Simulation summary

Formula  Theory  Remark  ΔEv (film relative to the substrate) [eV]  ΔEc (film relative to the substrate) [eV]
GaAs(110)/BAsO4(100) interface  r²SCAN+rVV10 with HSE06 band edges  -  6.11  0.67
I4/mmm Na2HgO2(001) on P-421m AgYTe2(001)  r²SCAN+rVV10 with HSE06 band edges  -  -1.08  0.27
CuInTe2(001)/InGaSb2(001) [zincblende (100)] interface, fit 3  r²SCAN+rVV10 with dielectric-dependent hybrid r²SCAN band edges  not checked against measurements  -0.04  0.68
AlN(0001)A/GaS(0001) interface  r²SCAN+rVV10 with HSE06 band edges  -  -2.48  0.89
P-4m2 AlInAs2(112) [zincblende (110)] on F-43m AlAs(110)  r²SCAN+rVV10 with HSE06 band edges  not checked against measurements  0.43  -0.15
MoSe2(0001)/Li3P(10-10) interface  r²SCAN+rVV10 with HSE06 band edges  -  -0.70  -0.58
tetragonal ZrO2(001)/BaCu2O2(001) interface  r²SCAN+rVV10 with HSE06 band edges  -  -4.52  -1.41
Ga2AsP(112) [zincblende (110)]/Si3Ge(112) [diamond structure (110)] interface  HSE06  not checked against measurements  -0.33  0.60
F-43m ZnSe(110) on P41212 SiO2(100)  r²SCAN+rVV10 with HSE06 band edges  -  2.32  -2.89
R-3m AgScO2(11-20) on Cc Ga2S3(010)  r²SCAN+rVV10 with HSE06 band edges  -  -1.27  -0.72
ferroelectric orthorhombic ZrO2(100)/Rb2CaH4(001) interface  r²SCAN+rVV10 with HSE06 band edges  -  -1.28  -0.21
BaAu2O4(100)/Cu2HgSiS4(110) interface  r²SCAN+rVV10 with HSE06 band edges  -  -0.80  0.57